Ti on Al's site in Al4Sb3As (space group P-43m) (an ordered alloy) was studied in r2SCAN+rVV10, where its distance from the Ti atom to its nearest neighbour, As (charge +1) equals 2.52 Å, its displacement of the Ti atom from the lattice site (charge +1) equals 0.11 Å, its distance from the Ti atom to its nearest neighbour, As (charge 0) equals 2.54 Å, its displacement of the Ti atom from the lattice site (charge 0) equals 0.17 Å, its distance from the Ti atom to its nearest neighbour, As (charge -1) equals 2.58 Å and its displacement of the Ti atom from the lattice site (charge -1) equals 0.12 Å.